formula & symmetry & system & method & result \\
\hline
VGaSe$_{4}$ & No. 82 & - & PET-MAD-S 1.6 (machine-learned potential) & incompressibility 18 GPa \\
Ni$_{2}$Fe(100) slab & No. 139 & 3.8 Å thick & DFT (PBE) & average nearest-neighbour interatomic distance 2.377 Å; slab thickness d between the centres of the outermost atoms 2.362 Å; min. internuclear distance 2.281 Å \\